{"compound": "ilmenite FeO3Ti", "method": "DFT-PBE", "density of states within about 0.2 eV of the Fermi energy [states/eV per atom]": 0.396, "near-E_F spin polarization [%]": -100, "largest atomic spin magnetic moment [μB]": 3.555, "experimental value": "ordered moment = 4 μB (for Fe, approximate, neutron diffraction)"}
{"compound": "CrPF", "space_group": "P-6m2", "system": "on the lattice of WPF", "method": "rev-vdW-DF2", "density of states within about 0.2 eV of the Fermi energy [states/eV per atom]": 1.111, "near-E_F spin polarization [%]": 52.96, "largest atomic spin magnetic moment [μB]": 1.889}
{"compound": "monoclinic Co3Fe4Mn", "space_group": "Pm, #6", "system": "-1.5% [001] uniaxial strain", "method": "DFT-PBE", "density of states within about 0.2 eV of the Fermi energy [states/eV per atom]": 0.880, "near-E_F spin polarization [%]": 4.13, "largest atomic spin magnetic moment [μB]": 2.567}
{"compound": "trigonal Al2Ni", "space_group": "P-3m1, #164", "system": "-2.4% [0001] uniaxial strain", "method": "DFT (r2SCAN)", "density of states within about 0.2 eV of the Fermi energy [states/eV per atom]": 0.377}
{"compound": "CsCl-type RuSi", "method": "DFT-PBE", "remark": "doubtful", "density of states within about 0.2 eV of the Fermi energy [states/eV per atom]": 0.117}
{"compound": "zincblende CTa", "method": "RPBE", "density of states within about 0.2 eV of the Fermi energy [states/eV per atom]": 0.345, "Fermi velocity averaged over the Fermi surface [10⁵ m/s]": 7.143}
{"compound": "TiZn", "space_group": "P-6m2", "method": "DFT (r2SCAN)", "density of states within about 0.2 eV of the Fermi energy [states/eV per atom]": 0.611, "Fermi velocity averaged over the Fermi surface [10⁵ m/s]": 3.767}
{"compound": "Ga2SeTe2", "system": "atomically thin sheet", "method": "MS2", "density of states within about 0.2 eV of the Fermi energy [states/eV per atom]": 0.349}
{"compound": "hcp Ca", "space_group": "P63/mmc, #194", "system": "hexagonal close-packed starting structure", "method": "DFT-PBE", "density of states within about 0.2 eV of the Fermi energy [states/eV per atom]": 1.179, "direction-averaged Drude plasma frequency [eV]": 3.664, "bare in-plane plasma frequency ω_p,ab [eV]": 3.282, "c-axis unscreened plasma energy [eV]": 4.328, "direction-averaged resistivity scaling figure of merit (ρ_0λ) [10⁻¹⁶ Ω m²]": 19.58, "(ρλ)_ab [10⁻¹⁶ Ω m²]": 25.24}
{"compound": "hexagonal AgAu", "space_group": "P63/mmc, #194", "method": "DFT-PBE", "density of states within about 0.2 eV of the Fermi energy [states/eV per atom]": 0.273}
{"compound": "orthorhombic Pb4Pt", "space_group": "Ccce, #68", "system": "at the lattice parameters of PtSn4", "method": "rev-vdW-DF2", "density of states within about 0.2 eV of the Fermi energy [states/eV per atom]": 0.382}
{"compound": "Hf2S3Se", "space_group": "P3m1", "system": "on the lattice of Mo2S3Se", "method": "PBE+D3(BJ)", "density of states within about 0.2 eV of the Fermi energy [states/eV per atom]": 0.413}
{"compound": "monoclinic ordered NiSi0.25Ge0.75", "space_group": "Pm, #6", "system": "[001] axis strained by +2%, remaining dimensions unchanged", "method": "DFT-PBEsol", "density of states within about 0.2 eV of the Fermi energy [states/eV per atom]": 0.317, "E_strained − E_unstrained [meV atom⁻¹]": 2.971, "uniaxial normal stress (compression negative) [GPa]": 4.037}
{"compound": "AgTi3Se6", "space_group": "P-3m1", "method": "PBE+D3(BJ)", "density of states within about 0.2 eV of the Fermi energy [states/eV per atom]": 0.455}
{"compound": "orthorhombic HfNTi", "space_group": "Cmmm, #65", "method": "DFT-PBE", "density of states within about 0.2 eV of the Fermi energy [states/eV per atom]": 0.469}
{"compound": "tetragonal Bi2Te", "space_group": "P4/nmm, #129", "method": "DFT (LDA)", "density of states within about 0.2 eV of the Fermi energy [states/eV per atom]": 0.627}
{"compound": "tetragonal Fe2LaP2", "space_group": "I4/mmm, #139", "system": "external pressure of 2.5 GPa", "method": "rSCAN", "density of states within about 0.2 eV of the Fermi energy [states/eV per atom]": 0.683}
{"compound": "monoclinic NNbTa", "space_group": "Cm, #8", "system": "+1.6% [100] uniaxial strain", "method": "LAK", "density of states within about 0.2 eV of the Fermi energy [states/eV per atom]": 0.333}
{"compound": "tetragonal Al5CuNbTi", "space_group": "P4/mmm, #123", "method": "DFT-PBEsol", "density of states within about 0.2 eV of the Fermi energy [states/eV per atom]": 0.731}
{"compound": "Ni3Cu2Al5", "space_group": "P4/mmm", "system": "+1.5% uniaxial strain along [110]", "method": "SCAN", "remark": "doubtful: the k-mesh, or the interpolation on it, may be too coarse", "density of states within about 0.2 eV of the Fermi energy [states/eV per atom]": 0.258}
{"compound": "cubic Cl2Ni", "space_group": "Fm-3m, #225", "method": "DFT (LDA)", "remark": "doubtful", "density of states within about 0.2 eV of the Fermi energy [states/eV per atom]": 0.698, "near-E_F spin polarization [%]": -88.49}
{"compound": "Z phase (CrNNb)", "system": "+2.4% (001) biaxial strain", "method": "DFT-PBE", "density of states within about 0.2 eV of the Fermi energy [states/eV per atom]": 0.456, "E_strained − E_unstrained [meV atom⁻¹]": 25.47, "⟨σ_∥⟩ (tension positive) [GPa]": 14.53}
{"compound": "hexagonal close-packed Ti", "method": "DFT (r2SCAN)", "density of states within about 0.2 eV of the Fermi energy [states/eV per atom]": 0.903}
{"compound": "tetragonal Cs2CuF4", "space_group": "I4/mmm, #139", "method": "DFT-PBE", "remark": "doubtful: the cells may be in different spin or electronic states, so their differences needn't come from the stated change", "density of states within about 0.2 eV of the Fermi energy [states/eV per atom]": 0.152}